Crystal & Space group & System & Functional & Remark & Result \\
\hline
freestanding 2H-phase WS$_{2}$ monolayer with one W atom replaced by S under 4% in-plane biaxial tension & - & - & rev-vdW-DF2 & - & q at E$_{F}$ = E$_{VBM}$ + E$_{g}$/2 0.00 e \\
the reaction AlF2I* → AlF2* + I* on Al-terminated Al3Ti(110) & - & - & optB88-vdW//rev-vdW-DF2 & the same calculation in rev-vdW-DF2 missed its lab check & energy barrier for the surface reaction from the adsorbed initial state 0.28 eV; apparent activation energy relative to the gas-phase reactant -2.02 eV \\
a 3-layer stack of GaSe in AbbA BccB CaaC stacking & - & sites lettered from the bottom, anions in capitals & rev-vdW-DF2 & not checked against measurements & valence band maximum with respect to the top-surface vacuum level -5.535 eV; E$_{CBM}$ w.r.t. the vacuum above the top surface -4.388 eV \\
bare cubic TaN(100), distorted & - & reaction Hf(MeCp)2Me(OMe) → Hf(MeCp)2(OMe)* + Me* (Hf(MeCp)2Me(OMe) = methoxo(methyl)bis(methylcyclopentadienyl)hafnium), 1.54 nm² cell, gas at 10 Pa & transition-state theory on rev-vdW-DF2//r2SCAN+rVV10 & this method missed its lab check on sticking probabilities; a structure isn't fully relaxed; its electronic state is in doubt; no saddle was found; the ideal slab's distortion is peculiar to this cell & base-10 logarithm of the per-site forward rate in s⁻¹ at 250 °C, assuming no reverse reaction 4.1 \\
trimolybdenum silicide (Mo$_{3}$Si) & Pm$\bar{3}$n & randomly distributed Mo_Si substitutional defects, Si-site fraction 12%, overall site fraction 3.1/100, no phonons, direction-averaged & PBEsol + Kubo-Greenwood & not checked against measurements & residual resistivity ρ$_{0}$ 60.4 μΩ cm; residual resistivity per unit defect concentration 19 μΩ cm per % of sites \\
gaseous In(CF3)2⁺ & - & singlet, cation of: bis(trifluoromethyl)indium & ωB97X-D3(BJ) & - & Hirshfeld atomic charge of In 0.94 e; Hirshfeld charge on each trifluoromethyl ligand 0.03 e \\
tantalum carbide (TaC) & Fm$\bar{3}$m & H bound to the Ta vacancy, H in 1-fold C coordination & PBEsol on rescaled r2SCAN geometries & not checked against measurements & E$_{b}$ of interstitial H to the vacancy (no ZPE, E$_{b}$ > 0 for attraction) 1.89 eV; trapping energy of interstitial hydrogen at the vacancy (positive if trapping is favourable, including r2SCAN zero-point energy) 1.93 eV \\
4H-SiC(0001), with one H on each top Si atom, after adsorbing 4.1 HCl per nm² & - & reaction HCl(g) → HCl(surface, split or whole), 0.98 nm² slab cell & rev-vdW-DF2//r2SCAN+rVV10 & r2SCAN+rVV10 missed its lab check on metals; a rebuilt layer, which a real surface needn't reach; on the hexagonally stacked one of this polytype's two terraces & mean differential reaction energy over the range from zero to this coverage -0.52 eV; ΔE$_{r}$ averaged over the coverage interval starting at 3.1 nm⁻² and ending at this coverage -0.67 eV \\
CH$_{3}$C(O)CHC(CH$_{2}$)O adsorbed on Ru(0001) already carrying 15.7 Si adatoms per square nanometre & - & slab cell with a surface area of 1.59 nm² & rev-vdW-DF2 & this method missed its lab check on clean surfaces; the search may have missed a lower arrangement of the layer; the clean surface's cell may differ in width & adsorption energy difference from the bare surface (positive if weaker) -0.38 eV \\
InGaZnO$_{4}$ in the amorphous phase & - & O atom (bonded to 2 In, 1 Ga and 1 Zn; 3.08 Å from the defect) at an O vacancy holding two H (charge +2; as one H on metal and a hydroxyl; the missing O was bonded to 3 In and 1 Zn; nearest metals In at 2.0 Å, In at 2.3 Å, In at 2.4 Å, Zn at 2.4 Å and Zn at 3.0 Å) & r²SCAN & not checked against measurements; a learned potential made the glass; without the cell's charged background, about 0.2 eV higher per unit of positive charge; with the core hole its sign may differ & initial-state O 1s binding energy relative to the average for oxygen in the defect-free film 0.37 eV; initial-state chemical shift of the O 1s XPS binding energy from the same atom's defect-free value 0.14 eV \\
m-ZrO$_{2}$ (010) slab in vacuum (P21/c, 6 cation layers) & - & 1 HCl adsorbed on each surface per 27 Å² cell & r2SCAN+rVV10 & not checked against measurements & average M–OH bond length for surface OH coordinated to 2 cations 2.15 Å; average q$_{Bader}$ of surface OH bound to 2 cations -0.68 e \\
alpha-aluminum oxide & R$\bar{3}$c & N-C pair (N$_{\mathrm{O}}$–C$_{\mathrm{O}}$), charge +1, spin 1, about C1 symmetry, nucleus: O with 4 Al at 1.84 to 2.00 Å, 2.74 Å from the atom with the most spin & PBEsol on HSE06 geometries & the ground state is unsure & a$_{iso}$(¹⁷O) -8.46 MHz; A$_{dip}$(¹⁷O) (A∥ = A$_{iso}$ + 2A_dip) -3.29 MHz; ¹⁷O C$_{Q}$ 2.17 MHz; Voronoi atomic spin population ρ 0.040 electrons \\